CdMgGe2P4 in I-4 (ε_biax = +1.2% in the (001) plane) was studied in vdW-DF, where its me* equals 0.14 mₑ. Nb2MoHf2N5 in I4mm (fixed Hf2ZrNb2N5 cell) was studied in WC, where its calculated bandgap equals 0.00 eV.